Formula & Symmetry & Theory & Result \\
\hline
ScCo2Si2 & I4/mmm, #139 & r²SCAN & temperature coefficient of resistance (TCR) at 300 K 0.40 % per K; ρ(77 K) 1.4 μΩ·cm; 300 K resistivity of a 8 nm line along the most conductive of the three axes 19 μΩ·cm; current-weighted electron mean free path at 300 K 11 nm; Drude lifetime τ_D at T = 300 K 21 fs; electron thermal conductivity k_e at 300 K (WF law) 53 W/mK \\
Er4Rh7Sb6 & Im-3m, #229 & r²SCAN & temperature coefficient of resistance (TCR) at 300 K 0.35 % per K; ρ(77 K) 15 μΩ·cm; 300 K resistivity of a 8 nm line along the most conductive of the three axes 110 μΩ·cm; current-weighted electron mean free path at 300 K 3.2 nm; Drude lifetime τ_D at T = 300 K 8.6 fs; electron thermal conductivity k_e at 300 K (WF law) 9.0 W/mK \\
Ag2BiScS4 & P2/m, #10 & HSE06 + SOC & Seebeck coefficient α at 600 K without doping 247 μV K⁻¹; Seebeck coefficient α at 900 K without doping 218 μV K⁻¹ \\
TlNdSe2 & R-3m, #166 & r2SCAN and r2SCAN+rVV10 & ω_LO,max 195 cm⁻¹ \\